Computed values

[PBEsol+DMFT] V3Al in P4/mmm, -1.6% biaxial strain in the (100) plane: largest lasting moment of a d shell in the paramagnet = 0.241 μB, largest instantaneous moment of a d shell = 1.923 μB, mass enhancement of the quasiparticles = 1.285